Simulation summary

Q: What does vdW-DF give for gamma-GaSe (space group R3m) (remark: doubtful: it includes the strain energy of another functional's geometry)?
A: The ΔE_f is -0.58 eV atom⁻¹.
As measured, GaSe (phase not stated) has a formation enthalpy of -38 kcal/mol (298 K).

Q: What does PBE+D3(BJ) give for a two-dimensional crystal of FePSe3 (space group R-3) (3 layers) (remark: doubtful)?
A: The mean distance to the closest neighbouring atom is 2.293 Å, the vertical distance between the top and bottom atoms is 14.29 Å and the average spacing between adjacent layers is 5.669 Å.